Fe₄Ni (I4/m) | EAM (force field) (remark: without LO-TO splitting) | top optical phonon: 366 cm⁻¹
VBrCl (Cm), neutral Cl-on-Br antisite, 36-atom cell | hybrid DFT (HSE06) | calculated widest gap near the Fermi level: 3.963 eV | calculated gap between filled and empty levels: 3.963 eV | net spin moment of the cell: 0.000 μB | largest spin moment on one atom: 2.463 μB
rhodium(III) sulfide (R-3c) | LAK (remark: doubtful: it includes the strain energy of another functional's geometry) | energy of formation: -0.66 eV per atom [lab value: Rh2S3 (Pbcn): formation enthalpy -262.8 kJ/mol (298 K)]
ordered AlTe₀.₅Se₀.₃₇₅S₀.₁₂₅, two-dimensional (2D) nanosheet | DFT (r2SCAN) (remark: doubtful) | electron affinity: 3.63 eV
Ge₂IN (Pmn2₁) | rev-vdW-DF2 | hole mass (harmonic mean over directions): 0.437 m_e
CdCl2 (R-3m), sheet, 1 layer | DFT (LDA) | electron affinity: 4.47 eV
SeTeW (P-3m1) | PBE+D3(BJ) | lattice constant a: 3.382 Å | lattice constant c: 13.25 Å | density: 9.879 g/cm³ | mean distance to the nearest neighbour: 2.601 Å | mean spacing of the layers: 6.626 Å
CGe₃Si₄ (P-43m) | PW91 | density of states within about 0.4 eV of the Fermi level: 0.095 states/eV per atom